When an O atom (bonded to 3 Ga; 2.30 Å from the defect) at an O vacancy (charge 0; the missing O was bonded to 4 Ga; nearest metals Ga at 1.5 Å, Ga at 1.8 Å, Ga at 2.3 Å, Ga at 2.3 Å and Ga at 3.4 Å) in amorphous form of Ga$_{2}$O$_{3}$ is calculated with LAK on r²SCAN geometries (remark: such values missed their lab check; a learned potential made the glass; the sign means little, as η is near 1), the nuclear quadrupole coupling constant C_Q of ¹⁷O is -5.02 MHz.

When a three-coordinate Ge site (all three neighbors Si) close to the interface in SiO$_{2}$-covered unstrained Si$_{0.75}$Ge$_{0.25}$(001) (0.5 Å into the Si0.75Ge0.25 from interface 2, total charge 0, reaction: Ge• + H2 → Ge-H + H) is calculated with LC-ωPBE + transition-state theory with a kT/h prefactor (remark: one path at one site in one model; the same calculation in HSE06 missed its lab check), the decadic logarithm of the forward rate constant in 1/s, corrected for zero-point energy, at 125 °C is -2.1 and the decadic logarithm of the forward rate constant in 1/s, corrected for zero-point energy, at 400 °C is 4.2.

When the reaction N-H* + AlHMe2 → N-AlHMe* + CH4 (AlHMe2 = hydridodimethylaluminium) on amorphous Si$_{3}$N$_{4}$ film surface with NH$_{2}$ and NH site densities of 4.3 and 4.3 nm⁻², respectively (1.16 nm² periodic slab model) is calculated with optB88-vdW//r²SCAN+rVV10 (remark: not checked against measurements; its edge-sharing tetrahedra may be unusually reactive; one patch of a glass that a learned potential made; the slab has a lower form), the ΔE, separated reactants → adsorbed products is -2.15 eV, the reaction energy to the fully separated products, referenced to the separated reactants is -1.92 eV and the E$_{des}$ of the gaseous product is 0.23 eV.

We ran LC-ωPBE-D3(BJ)/SMD//B3LYP-D4 on Si–N bond cleavage by aqueous OH⁻ in the silicon nitride cluster model SiF$_{3}$-NHSiH$_{3}$ (with 3 extra explicit water molecules and 1 M etchant, via an associative route) (remark: this method missed its lab check) and found that its relative Gibbs energy of TS4 (Si-N bond breaking, 25 °C, separated reactants set to zero) is -37.7 kJ mol⁻¹ and its ΔG of the product complex vs. separated reactants (25 °C) is -90.7 kJ mol⁻¹.

We ran rev-vdW-DF2 on Rh(cyclo[CH2CH2CHCHCH2CHCHCH])(EtCp) adsorbed on Rh(211) (remark: some starts fell apart, so it may be short-lived) and found that its d$_{min}$(Rh_ads-Rh_surf) is 2.63 Å, its shortest interfacial C–Rh bond, adsorbate C to surface Rh is 2.05 Å, its r$_{max}$(C–C), adsorbate-internal bonds is 1.54 Å and its r$_{max}$(Rh–C), adsorbate-internal bonds is 2.23 Å.

When the first transition state in the aqueous cleavage of the Si-N bond of Si(OH)2-NH in the ring Si(OH)2NH(SiH2NH)3 (a cluster model of silicon nitride) by acid hydrolysis with H3O⁺ (3 further explicit waters, etchant at 1 mol/L, associative path; at this point: Si-O forms) is calculated with B3LYP-D4/C-PCM, the internuclear distance of the scissile Si–N bond to the leaving group is 1.887 Å, the unsigned wavenumber of the imaginary mode is 121 cm-1, the Si···O distance for the bond being formed is 2.346 Å and the attack angle relative to the bond to the leaving group is 175 deg.

We ran r²SCAN+rVV10 on the band of the twist of SiH2 bonded to Ge and Si (mixed with the rock of SiH3 bonded to Si; one mode per cell) at the reacting site after the step Si2H6(g) → Si2H5* + H* (at two bonded surface atoms (bare Ge and bare Ge)) on Si(110) covered with hydrogen except at the reacting site (slab model with a cell area of 1.3 nm²) (remark: the product may have lower forms) and found that its proportion of the band due to the named motion is 74 %.

We ran HSE06 (partly with r²SCAN force constants) + T-matrix and Boltzmann transport on the P interstitial in Ge (germanium) (defects of charge +1, ignoring scattering from mobile carriers) (remark: the same calculation in r2SCAN missed its lab check on dopants that give free carriers; rough, as it's largely extrapolated to long waves; from a small supercell, whose images affect the defect strongly) and found that its phonon heat conductivity for 1 × 10²¹ defects per cubic centimeter at 300 K is 6.74 W/(m K).

We ran HSE06 on r²SCAN+rVV10 geometries on cation–anion codoped Pca2₁ HfO$_{2}$ (Al on 3.12% of cation sites, F on 1.56% of anion sites) (fully relaxed at zero stress, one Hf$_{31}$AlO$_{63}$F special quasirandom structure, uniform switching path that exchanges the polar and spacer layers) and found that its calculated band gap (at the transition state) is 6.73 eV.

We ran r2SCAN on the Li adatom on the Al/Li-terminated L1_2-Al$_{3}$Li(110) surface (surface atoms displaced to the lowest-energy structure found in the as-cut cell) (remark: not checked against measurements; this form of the face wouldn't be stable in equilibrium) and found that its Vineyard prefactor for hopping across [001] is 10 THz and its modulus of the imaginary normal-mode frequency at the saddle-point configuration, across [001] is 2.7 THz.

When gaseous AlHI (name: hydridoiodoaluminium) is calculated with ωB97X-D3(BJ), the vibrational wavenumber in the harmonic approximation (mode 1 out of 3, lowest first) is 362 cm-1, the vibrational wavenumber in the harmonic approximation (mode 2 out of 3, lowest first) is 542 cm-1 and the vibrational wavenumber in the harmonic approximation (mode 3 out of 3, lowest first) is 1847 cm-1.

When the reaction NiCl* → Ni* + Cl* on Al/Ni-terminated NiAl(110) is calculated with rev-vdW-DF2 (remark: this method missed its lab check), the barrier height from the adsorbed reactant to the transition state is 0.44 eV.

We ran r²SCAN+rVV10 on Ru(0001), with a full layer of H in fcc hollows and found that its d-band centroid of outermost-layer Ru measured from the Fermi level is -1.83 eV.

When gaseous RuH(C6H6)(CH3O) is calculated with ωB97X-D3(BJ), the dipole moment is 4.56 D.

We ran transition-state theory on optB88-vdW//r²SCAN+rVV10 on the reaction AlMe3 → AlMe2* + Me* (AlMe3 = trimethylaluminium) on Cu$_{2}$O(100) with 5.6×10¹⁴ cm⁻² bridging OH (copper native oxide model) (10 Pa gas pressure, 1.43 nm² cell) (remark: r2SCAN+rVV10 missed its lab check on sticking probabilities; the product can fall back, so it assumes a further step that takes 1 s; the saddle covers only part of the step; with estimated vibrations) and found that its log10 of the net rate per site in s⁻¹ at 150 °C, for this reaction in the absence of competing ones is -6.6, its log10 of the net rate per site in s⁻¹ at 250 °C, for this reaction in the absence of competing ones is -7.1, its log10 of the net rate per site in s⁻¹ at 350 °C, for this reaction in the absence of competing ones is -8.2 and its log10 of the net rate per site in s⁻¹ at 450 °C, for this reaction in the absence of competing ones is -9.0.

When a Ga atom (bonded to 3 N at 1.87 Å; 2.2 Å from the defect's centre; 1.3 Å into the GaN from the interface at the Ga face (0001) of GaN) at an O vacancy (charge +2; 0.8 Å into the amorphous Al2O3 from the interface at the Ga face (0001) of GaN) in a stack of Al2O3 on GaN(0001) is calculated with PBEsol ΔSCF on HSE06 geometries (remark: atoms' shifts narrowly missed their lab check; one small model of the interface; the glass has partly ordered; includes a wider rearrangement of the stack), the Ga 2p binding energy minus its average over interior sites of the GaN without the defect is 1.47 eV, the Ga 2p binding energy shift due to initial-state effects, relative to the line averaged over the GaN interior before the defect is introduced is 1.48 eV and the final-state contribution to the Ga 2p binding-energy shift relative to the mean line inside defect-free GaN is -0.01 eV.

We ran r2SCAN on an O atom (bonded to 1 In, 1 Ga and 2 Zn at 1.90 to 2.21 Å) in amorphous form of InGaZnO$_{4}$ (quenched, defect-free, sample ID 7) (remark: such values missed their lab check; a learned potential made the glass) and found that its nuclear quadrupole coupling constant C_Q of ¹⁷O is 1.75 MHz and its EFG asymmetry parameter η is 0.42.

When a Si-site vacancy neighboring C-site F in 4H-silicon carbide (4H polytype, charge +1, spin 1, on the hexagonal site of Si and the quasi-cubic site of C, about Cs symmetry, nucleus: Si with 4 C at 1.83 to 1.90 Å, 1.83 Å from the atom with the most spin, mean of 2 alike, the higher in isotropic coupling's size of 2 such) is calculated with HSE06 (remark: the isotropic part lacks core polarization), the isotropic ²⁹Si hyperfine parameter A$_{iso}$ is 11.3 MHz and the anisotropic part b of the silicon-29 hyperfine interaction (where A∥ = a + 2b) is -0.47 MHz.

When Si-site Sc in alpha-quartz silicon dioxide (total magnetization (μB): 2 for q = +1, 1 for q = 0, metastable minimum for q = +1) is calculated with HISS (remark: the same atoms are lower as another defect; such values missed their lab check), the reorganisation energy λ for q = +1, starting at the q = 0 equilibrium geometry is 1.29 eV, the Huang–Rhys factor on the q = +1 potential energy surface, starting from the q = 0 structure is 23, the effective vibrational energy ħΩ of the charge +1 state along the +1/0 configuration coordinate is 48 meV, the reorganisation energy λ for q = 0, starting at the q = +1 equilibrium geometry is 1.61 eV, the Huang–Rhys factor on the q = 0 potential energy surface, starting from the q = +1 structure is 25 and the effective vibrational energy ħΩ of the charge 0 state along the +1/0 configuration coordinate is 58 meV.

When Sc-substituted rutile TiO$_{2}$ (8-f.u. supercell, 2 Sc_Ti, 1 oxygen vacancy) (epitaxial (001) film at 0% biaxial strain, lowest in energy of the configurations tested, Imm2) is calculated with r²SCAN+rVV10 (remark: not checked against measurements), the strain energy relative to the unstrained cell is 0.0 meV per formula unit and the average in-plane normal stress (positive in tension) is 0.0 GPa.

When the reaction Ru(tmm)(CO)3 → Ru(tmm)(CO)2* + CO* (Ru(tmm)(CO)3 = tricarbonyl(trimethylenemethane)ruthenium) at a full inhibitor layer of (dimethylamino)trimethylsilane (bound by SiMe3(NMe2) → SiC5H14N* + ½ H2; 2.0 per nm²) on clean (110) facet of W (10 Pa gas pressure, 1.48 nm² cell) is calculated with transition-state theory on rev-vdW-DF2//r²SCAN+rVV10 (remark: not checked against measurements; from a constrained structure, not a true saddle; the inhibitors move aside, over an unknown barrier; the rate leaves out the wait in a deeper state, so may be far too fast; the top may be a constrained point on the way into the layer; with estimated vibrations), the log10 of the net rate per site in s⁻¹ at 150 °C, for this reaction in the absence of competing ones is -18.8, the log10 of the net rate per site in s⁻¹ at 250 °C, for this reaction in the absence of competing ones is -15.5 and the log10 of the net rate per site in s⁻¹ at 350 °C, for this reaction in the absence of competing ones is -13.3.

We ran r²SCAN ΔSCF on r²SCAN+rVV10 geometries on a surface N atom (bonded to 3 Al, and to Ga of the adsorbate; 0.1 Å above the adsorbate-free surface's top heavy atom) beside intact adsorbed GaMe3 on pristine AlN (10$\bar{1}$0) facet (coverage = 1.08/nm2) (remark: its lab check passed, but had no case like this; partly dissociated, with a bond stretched by over 18%; at best metastable, as a reacted form is lower) and found that its binding energy E$_{b}$ of the nitrogen 1s level with respect to the vacuum level of the surface without adsorbates (calibrated to one measured line) is 401.54 eV, its N 1s core-level shift with respect to the substrate line is 0.43 eV, its N 1s core-level shift excluding final-state screening, relative to the same line of the substrate is 0.47 eV and its N 1s core-level shift from the substrate line (final-state part only) is -0.04 eV.

We ran ωB97M-V//PBE0-D3(BJ) on the gas-phase reaction Ta(OMe)5 + H2S → Ta(OMe)4(SH) + MeOH (remark: not checked against measurements) and found that its ΔH(298 K) of reaction is 22.4 kJ mol⁻¹, its reaction Gibbs energy, Δ$_{r}$G, at T = 298 K and p = 1 bar is 18 kJ mol⁻¹, its reaction Gibbs energy, Δ$_{r}$G, at T = 500 K and p = 1 bar is 14 kJ mol⁻¹ and its reaction Gibbs energy, Δ$_{r}$G, at T = 700 K and p = 1 bar is 11 kJ mol⁻¹.

When O-site N in anatase titania (I4$_{1}$/amd, No. 141) (charge +2, spin 1/2, about Cs symmetry, nucleus: Ti with 5 O at 1.84 to 1.96 Å and 1 N at 2.08 Å, 2.08 Å from the atom with the most spin) is calculated with PBEsol on HSE06 geometries (remark: this charge is never the stable one), the A$_{iso}$(⁴⁷Ti) is 2.56 MHz, the titanium-47 axial hyperfine parameter b, defined by A∥ = a + 2b is 0.25 MHz, the e²qQ/h of ⁴⁷Ti is 35.3 MHz and the spin-up minus spin-down electron count in the atom's Voronoi cell is 0.002 electrons.

When a 180° domain wall of (110) orientation in ZrO$_{2}$ in its polar orthorhombic Pca2_1 structure (with the tetragonal pattern kept and the polar layers shifted by half a cell) is calculated with r²SCAN+rVV10, the average length of the bonds formed by Zr within a ferroelectric domain is 2.160 Å, the avg. Zr bond length, DW region is 2.189 Å and the Zr mean bond length (moving domain wall, transition state) is 2.205 Å.

We ran ωB97M-V//ωB97X-D3(BJ) on the gas-phase ion-pair formation e⁻ + TiF(NMe2) → Ti(NMe2)⁺ + F⁻ + e⁻ (remark: not checked against measurements) and found that its thermodynamic energy threshold E$_{thr}$ at 0 K is 8.98 eV.

We ran r2SCAN on a Ga atom (bonded to 4 O; 3.00 Å from the defect) at interstitial H (charge -1; as H on metal; nearest metals Zn at 1.6 Å, Zn at 1.9 Å, Ga at 2.2 Å, Ga at 3.0 Å and Ga at 3.1 Å) in amorphous oxide of Ga and Zn in the atomic ratio 1:1 (remark: not checked against measurements; a learned potential made the glass; usually not the lowest form at this charge; without the cell's charged background, about 0.2 eV higher per unit of positive charge; with the core hole its sign may differ) and found that its initial-state Ga 1s binding energy relative to the average for gallium in the defect-free film is -0.17 eV and its ΔE$_{B}$(Ga 1s, initial state) with respect to the same site in the defect-free cell is -0.26 eV.

We ran scalar-relativistic ωB97M-V on the isolated neutral Al–S diatomic system (lowest-energy state found, with respect to the isolated atoms) (remark: not checked against measurements) and found that its two-body interaction energy at 1.5 Å separation is 2.846 eV, its two-body interaction energy at 1.6 Å separation is -0.307 eV and its two-body interaction energy at 1.8 Å separation is -3.416 eV.

We ran harmonic transition-state theory on r²SCAN+rVV10//rev-vdW-DF2 on CH$_{2}$C(NH)NH$_{2}$(ads) → CH$_{2}$C(N)NH$_{2}$(ads) + H(ads) on NiSi(111) with mixed Ni/Si termination (remark: the same calculation in rev-vdW-DF2 missed its lab check on barriers) and found that its log10(k$_{f}$/s⁻¹) at 200 °C is 2.1, its log10(k$_{f}$/s⁻¹) at 300 °C is 4.1, its log10(k$_{f}$/s⁻¹) at 400 °C is 5.5 and its log10 of the reverse rate constant in s⁻¹ at 300 °C, per site at unit coverages is -2.1.

When 3.12 cat.% Si-doped tetragonal HfO$_{2}$ (P42/nmc) with 1.56% uncompensated O vacancies per O site (relaxed lattice parameters and positions (zero stress), one Hf$_{31}$SiO$_{63}$ SQS, no configurational averaging) is calculated with r²SCAN+rVV10, the mean net Bader charge of Si is 3.30 e, the mean net Bader charge of Hf is 2.70 e and the mean net Bader charge of O is -1.38 e.

When an O vacancy in a stack of amorphous ZrO2 between Pt(111) electrodes (2.1 Å from the electrode's outer plane at interface 2, at a site bonded to 1 Pt + 3 Zr, 9.9×10¹³ per cm²) is calculated with LAK (remark: one site in one model; run without spin), the Bader electrons gained by the electrode from the defect is 1.00.

We ran LAK on r²SCAN geometries on an O atom (bonded to 2 In and 1 Zn at 1.90 to 2.08 Å) in amorphous In-Ga-Zn oxide (In:Ga:Zn = 2:1:2) (defect-free, quenched sample 1) (remark: such values missed their lab check; a learned potential made the glass) and found that its nuclear quadrupole coupling constant C_Q of ¹⁷O is 5.44 MHz.